Simulation summary

Within HSE06, La4CoBi2 (P21/m) is found to have an enthalpy of formation of -0.67 eV/atom.
Ti8Ir (I4/mmm) (at 12 GPa) was studied in r2SCAN, where its density of electronic states g(E) within roughly 0.2 eV on either side of the Fermi level equals 1.530 states/eV per atom.
Within PBEsol, beta-mercury(II) sulfide (#216) (+3.6% [110] uniaxial strain) is found to have an optical reflectance for 589 nm light of 31.01 %, a refractive index n (λ = 589 nm) of 3.182, a 589 nm extinction coefficient of 0.980, a refractive index n (λ = 193 nm) of 2.124 and a 193 nm extinction coefficient of 1.225. Measurements on unstrained HgS (F-43m) find a refractive index of 3.37 (at 589 nm, 4-coordinate polymorph).
Within GW (G₀W₀@r2SCAN), HgMg4Se2Te3 (R3m) (-1.6% uniaxial strain along [11-20]) is found to have a calculated minimum vertical band gap of 1.755 eV.